{"compound": "YMg4Rh2", "space_group": "#136", "method": "DFT-r2SCAN", "plasma energy [eV]": 4.34, "square root of the mean-square Fermi velocity [×10⁵ m/s]": 5.24, "electrical resistivity times electron MFP [×10⁻¹⁶ Ω m²]": 15.3, "ħω_p,min [eV]": 4.09, "maximum plasma energy ħω_p [eV]": 4.79, "electrical resistivity times electron mean free path (ρ·λ) for transport along the best axis [×10⁻¹⁶ Ω m²]": 12.4}
{"compound": "Sr3CaAu4", "space_group": "#229", "method": "DFT-r2SCAN", "elastic stiffness constant C11 [GPa]": 72.1, "elastic stiffness constant C12 [GPa]": 32.9, "elastic stiffness constant C44 [GPa]": 20.1}
{"compound": "RhGaGe", "space_group": "#46", "method": "DFT-r2SCAN", "volume-normalized absorption cross section of a small nanosphere in water (400–700 nm) [μm²/μm³]": 17, "volume-normalized absorption cross section of a small nanosphere in water (700–1350 nm) [μm²/μm³]": 4.9}
{"compound": "BaPdAuGa2", "space_group": "#129", "method": "DFT-r2SCAN", "number of 4s electrons per gallium atom in filled states": 1.4, "occupied Ga 4s band centre relative to E_F [eV]": -6.12, "number of 4p electrons per gallium atom in filled states": 2.3, "occupied Ga 4p band centre relative to E_F [eV]": -2.74}